Calculated properties

Compound & Case & Method & Remark & Result \\
\hline
hydroxylated α-cristobalite SiO$_{2}$(101) (4.9 single silanols/nm²) & reaction O-[C3H9Si]* + HfCl4 → O-HfCl3* + [C3H9Si]Cl at a full inhibitor layer of (dimethylamino)trimethylsilane (bound by SiMe3(NMe2) + H* → SiC3H9* + C2H7N; 2.5 per nm²), 1.63 nm² cell & HSE06-D3(BJ)//r2SCAN+rVV10 & not checked against measurements & apparent activation energy relative to the separated reactants 1.12 eV; reaction energy from the separated reactants to the separated products -0.33 eV \\
clean (100)-oriented TiN surface & reaction Mn(EtCp)2 → C14H17Mn* + H* (by C-H scission, on the surface's metal atoms; Mn(EtCp)2 = bis(ethylcyclopentadienyl)manganese), 1.16 nm² cell & rev-vdW-DF2//r2SCAN+rVV10 & r2SCAN+rVV10 missed its lab check on barriers; crowded by its periodic images; the gas's spin state is unsure & apparent activation energy relative to the separated reactants -2.02 eV \\